formula & space group & theory & remark & B/G & longitudinal sound velocity [km/s] & transverse speed of sound [km/s] & average speed of sound [km/s] & Θ_D [K] & glass limit of κ_lat [W m⁻¹ K⁻¹] \\
\hline
Sr2RhF7 (strontium rhodium fluoride) & P2_1/c, monoclinic & r2SCAN meta-GGA & - & 2.79 & 4.48 & 2.20 & 2.47 & 307 & 0.86 \\
Sm(NH2SO3)3·H2O & P-1 & r2SCAN+rVV10 & - & 1.80 & 4.34 & 2.45 & 2.73 & 372 & 1.1 \\
intermetallic Ca5LaPd6 & Cmmm, orthorhombic & r2SCAN meta-GGA & metallic, and in good metals electrons carry most of the heat & 2.50 & 3.93 & 2.01 & 2.25 & 238 & 0.56 \\
Li2Cu5Si4O14 & P-1, triclinic & r2SCAN meta-GGA & - & 1.55 & 6.02 & 3.54 & 3.93 & 528 & 1.5 \\
SrMg4Si3 & P4/mmm & r2SCAN meta-GGA & metallic, and in good metals electrons carry most of the heat & 1.23 & 6.86 & 4.29 & 4.72 & 502 & 1.1 \\
intermetallic BaSr2Mg3 & P4/mmm, tetragonal & r2SCAN meta-GGA & metallic, and in good metals electrons carry most of the heat & 1.63 & 3.55 & 2.06 & 2.29 & 202 & 0.37 \\
intermetallic MgZr2 & C2/m, monoclinic & r2SCAN meta-GGA & metallic, and in good metals electrons carry most of the heat & 1.86 & 4.99 & 2.79 & 3.10 & 326 & 0.73 \\
Sc4SnAsSe2 & P2/m & r2SCAN meta-GGA & metallic, and in good metals electrons carry most of the heat & 1.58 & 5.34 & 3.13 & 3.47 & 369 & 0.83 \\